Calculated properties

ZrO2 on Al2O3 (both amorphous), Zr atom (bonded to 6 O at 2.00 to 2.40 Å and 1 Al at 3.20 Å; 2.0 Å from the defect's centre; 0.4 Å into the amorphous ZrO2 from the interface) at an O vacancy (charge +1; spin moment 1 μB; 0.5 Å into the amorphous Al2O3 from the interface) in a stack by DFT-HSE06 (remark: one small model of the interface) -> ground-state IAO charge of Zr 1.52 e